rhombohedral CsInS₂ [No. 166], same cell size and shape as CsScS₂ by HSE06 -> average nearest-neighbor distance ⟨dNN⟩ 2.835 Å, average nearest-neighbor distance at the 6-coordinate In site 2.647 Å
hexagonal CrRhAs [No. 189], 120° spin structure by PBEsol -> average nearest-neighbor distance ⟨dNN⟩ 2.488 Å
orthorhombic Al₂SiO₅ [No. 63], same cell size and shape as Al₂TiO₅ by PBEsol -> average nearest-neighbor distance ⟨dNN⟩ 1.821 Å, average nearest-neighbor distance at the 6-coordinate Si site 1.863 Å
wurtzite MgSe [P63mc], -2.25% uniaxial strain along [11-20], other dimensions held by HSE06 -> average nearest-neighbor distance ⟨dNN⟩ 2.551 Å, minimum distance from Se to its nearest neighbors 2.551 Å, longest center-to-vertex distance in the Se coordination polyhedron 2.564 Å